Calculated properties

NaCl-type BiPu
functional: PET-OMat-S (machine-learned potential)
remark: not the ground state
heat of formation: -0.4 eV per atom
measured: formation enthalpy -117 kJ/mol, or -0.60631 eV/atom (298 K)

trigonal ZnHgCdTe3 (space group #156)
functional: PBEsol
heat of formation: -0.3 eV per atom

Hf2Ti2BiSb (space group I4mm)
functional: r2SCAN
heat of formation: -0.4 eV per atom

orthorhombic CuIrZr (space group #63)
functional: r²SCAN+SOC
remark: doubtful: it includes the strain energy of another functional's geometry
heat of formation: -0.6 eV per atom

MgCu4Bi (space group F-43m)
functional: r2SCAN
heat of formation: 0.0 eV per atom

monoclinic Zn4SeTeS2 (space group #8)
functional: PBEsol
heat of formation: -0.6 eV per atom

AuCu3-type Al3U
functional: HSE06
remark: not the ground state; doubtful: it includes the strain energy of another functional's geometry
heat of formation: -0.4 eV per atom
measured: formation enthalpy -114.3 kJ/mol

RhCo2NiAl4 (space group R-3m)
functional: MACE-MPA-0 (machine-learned potential)
heat of formation: -0.7 eV per atom

Fe2CrCSn (space group P4/mmm)
functional: PBEsol
heat of formation: 0.0 eV per atom

ZrPtAl (space group P-62m)
functional: optB88-vdW
remark: doubtful: it includes the strain energy of another functional's geometry
heat of formation: -1.1 eV per atom

monoclinic Hf2VSe4S2 (space group #12)
functional: LDA
remark: doubtful: it includes the strain energy of another functional's geometry
heat of formation: -1.3 eV per atom

monoclinic Fe2PtRe (space group #12)
functional: r2SCAN
remark: not the ground state; doubtful: it includes the strain energy of another functional's geometry
heat of formation: 0.2 eV per atom

tetragonal antiperovskite Li2HOCl
functional: SevenNet-l3i5+D3(BJ) (machine-learned potential)
heat of formation: -1.7 eV per atom

orthorhombic ZrClBr2 (space group #63)
functional: rev-vdW-DF2
heat of formation: -1.7 eV per atom

orthorhombic Sn2SrSe3 (space group #26)
functional: PET-OMAD-S (machine-learned potential)
heat of formation: -0.9 eV per atom

tetragonal Au5Ru4 (space group #139)
functional: PBEsol
heat of formation: 0.3 eV per atom

orthorhombic W6NbTaS12Se4 (space group #44)
functional: rVV10
heat of formation: -0.8 eV per atom

tetragonal Pd4SrSi4 (space group #87)
functional: HSE06
remark: doubtful: it includes the strain energy of another functional's geometry
heat of formation: -0.8 eV per atom

rhombohedral Ni2TiZrGe2 (space group #160)
functional: LDA
remark: doubtful: it includes the strain energy of another functional's geometry
heat of formation: -0.8 eV per atom

orthorhombic W2TaHfSi2 (space group #42)
functional: rev-vdW-DF2
remark: doubtful: it includes the strain energy of another functional's geometry
heat of formation: -0.3 eV per atom

beta-PbO2 (space group P42/mnm)
functional: r²SCAN+rVV10
remark: doubtful: it includes the strain energy of another functional's geometry
heat of formation: -1.1 eV per atom
measured: formation enthalpy -66.3 kcal/mol (298 K)

tetragonal GaPdNb (space group #107)
functional: HSE06
remark: doubtful: it includes the strain energy of another functional's geometry
heat of formation: -0.6 eV per atom

monoclinic GaAuS2 (space group #9)
functional: r²SCAN+D3(BJ)-ATM+SOC
remark: doubtful: it includes the strain energy of another functional's geometry
heat of formation: -0.5 eV per atom

orthorhombic IrZrGe (space group #62)
functional: r²SCAN+rVV10
heat of formation: -1.0 eV per atom

Ta4Mo (space group I4/m)
functional: BLYP
remark: doubtful: it includes the strain energy of another functional's geometry
heat of formation: -0.1 eV per atom

trigonal ordered Sn0.5Ge0.25Si0.25 (space group #164)
functional: HSE06
remark: doubtful: it includes the strain energy of another functional's geometry
heat of formation: 0.2 eV per atom

monoclinic Co16NbTi (space group #12)
functional: MACE-MPA-0 (machine-learned potential)
heat of formation: 0.0 eV per atom

orthorhombic CdMg2S2Se (space group #36)
functional: SCAN
remark: doubtful: it includes the strain energy of another functional's geometry
heat of formation: -1.3 eV per atom

cubic SnAgPd2 (space group #225)
functional: MS-PBEl
remark: doubtful: it includes the strain energy of another functional's geometry
heat of formation: -0.4 eV per atom

tetragonal Cd2OSe (space group #122)
functional: LDA
remark: doubtful: it includes the strain energy of another functional's geometry
heat of formation: -0.8 eV per atom

tetragonal Al2RhTa (space group #123)
functional: r²SCAN+SOC
heat of formation: -0.7 eV per atom

spinel Al2ZnSe4
functional: vdW-DF
heat of formation: -0.9 eV per atom